Simulation summary

monoclinic HfO2 (P21/c), N–Nb defect pair (N_O–Nb_Hf), charge -1, spin 1/2, on the O site with 4 Hf at a mean 2.20 Å, about C1 symmetry, nucleus: Nb with 6 O at 2.05 to 2.26 Å and 1 N at 2.12 Å, part of the defect and with the most spin by hybrid DFT (HSE06) (remark: transition-metal guests' couplings missed their lab check; much of the isotropic part may be the PAW potential's error; the PAW potential put a test molecule's isotropic part far off; the orbital term is left out, and may be large) → principal ⁹³Nb hyperfine value (smallest in size) -144 MHz, principal ⁹³Nb hyperfine value (middle in size) -169 MHz, principal ⁹³Nb hyperfine value (largest in size) -464 MHz, core-polarization part of the isotropic ⁹³Nb hyperfine coupling -48.2 MHz